formula  space group  system  functional  remark  result
tetragonal CrB  I4_1/amd, no. 141  at 5 GPa  MVS  -  average DOS within approximately ±0.2 eV of the Fermi level 0.525 states/eV per atom
ordered Cs0.5Rb0.5CdBi  P4mm, no. 99  -  PET-MAD-S 1.6 (machine-learned potential)  -  modulus of rigidity (Hill average) 9.79 GPa; Hill Young's modulus EH 24.54 GPa; elastic modulus C11 36.33 GPa; elastic modulus C12 5.49 GPa; elastic modulus C13 10.79 GPa; elastic modulus C33 23.43 GPa
potassium titanium nitride K2TiN2  P-3m1, no. 164  -  DFT-LDA  -  elastic modulus C33 38.15 GPa; elastic modulus C44 0.42 GPa; isotropic Poisson ratio (VRH) 0.321
Ti7CoCu8 intermetallic  Pmm2, no. 25  -1.5% uniaxial deformation along [001]  DFT (PBEsol)  -  average DOS within approximately ±0.4 eV of the Fermi level 0.685 states/eV per atom; strain energy 1.085 meV atom⁻¹; σ (uniaxial, tension positive) -1.575 GPa
Cr3Pd7 intermetallic  C2/m, no. 12  nonmagnetic calculation  OFR2  doubtful: it includes the strain energy of another functional's geometry  energy relative to the FM-initialized state 539.6 meV per Cr atom
ZnSnAsP  I2_12_12_1, no. 24  -  GLLB-SC  -  electron effective mass m* 0.05 mₑ
La2YBiTe2  Imm2  -2.4% uniaxial strain along [001]  HSE06 hybrid DFT  -  average DOS within approximately ±0.2 eV of the Fermi level 0.451 states/eV per atom; strain energy 3.124 meV atom⁻¹; σ (uniaxial, tension positive) -1.292 GPa
Zr2ScRu3 intermetallic  Immm, no. 71  -  MACE-MPA-0 (machine-learned potential)  -  volume per atom 17.6 Å^3/atom
MoCr8  I4/mmm  -  TM  -  average DOS within approximately ±0.2 eV of the Fermi level 0.648 states/eV per atom
sodium strontium selenide Na2SrSe2  P-3m1, no. 164  under biaxial strain of +2% in the (11-20) plane  PBEsol+D3(BJ)  -  hole effective mass (harmonic mean over directions) 0.587 mₑ; strain energy 4.070 meV atom⁻¹; mean biaxial stress (tension positive) 1.281 GPa
tetragonal tungsten bronze K0.6Li0.4NbO3  P4/mbm, no. 127  (110) in-plane biaxial strain of +3%, no out-of-plane cell relaxation  HSE06 hybrid DFT  -  electron effective mass m* 0.53 mₑ
H-type La2Si2O7  -  -0.75% uniaxial deformation along [010]  r2SCAN meta-GGA  -  strain energy 0.360 meV atom⁻¹; σ (uniaxial, tension positive) -1.169 GPa